{"compound": "θ-alumina", "system": "vacancy-H pair (Vac_Al–H_i), Cs geometry, charge q = -1", "method": "RPBE at r2SCAN's lattice", "bond length r(H–O) in the defect centre [Å]": 0.976, "d(H···O) from the defect H to the closest acceptor it faces [Å]": 2.106}
{"compound": "Cu2O", "space_group": "Pn-3m", "system": "Na on Cu's site next to interstitial H, charge +1, C1 symmetry", "method": "r2SCAN", "remark": "the structure may be metastable in r2SCAN", "bond length r(H–O) in the defect centre [Å]": 0.983, "total spin magnetic moment [μ_B]": 0}
{"compound": "rhombohedral lanthanum aluminate", "space_group": "R-3c, No. 167", "system": "H-H pair (H_i–H_i), Ci configuration in charge state +2", "method": "r2SCAN", "2nd shortest H–O bond length at the defect [Å]": 0.976, "H···O distance from the other of the defect's two H atoms to the nearest acceptor it faces [Å]": 1.83, "minimum H-O bond distance at the defect site [Å]": 0.976, "r(H···O) (one H of the defect's pair, nearest acceptor it faces) [Å]": 1.827, "total spin magnetic moment [μ_B]": 0}
{"compound": "ferroelectric orthorhombic hafnium oxide", "system": "vacancy-H pair (Vac_Hf–H_i), q = -1, point group C1", "method": "r2SCAN", "bond length r(H–O) in the defect centre [Å]": 0.978, "d(H···O) from the defect H to the closest acceptor it faces [Å]": 2.042, "length of the defect's O-O bond [Å]": 1.487, "total spin magnetic moment [μ_B]": 0}